DFT results

Compound; Case; Method; Remark; ΔΦB,n (> 0 when the effective work function increases) [eV]
TiN(111)/orthorhombic Hf0.5Zr0.5O2/TiN(111) heterostructure with one Zr atom replaced by La; 2.5 Å from the electrode surface plane at interface 1, coordinated by 6 O, 6.3×10¹³ cm⁻²; DFT (PBEsol); "one site in one model; the oxide holds a little charge at the Fermi level; only its sign was checked against measurements"; 0.01
Al on Ti's site in a stack of monoclinic HfO2(001) between TiN(111) electrodes; in the electrode's outer plane at interface 1, at a site bonded to 1 Hf + 3 N + 1 O, 6.3×10¹³ per cm²; HSE06 hybrid DFT; "one site in one model; only its sign was checked against measurements"; -0.01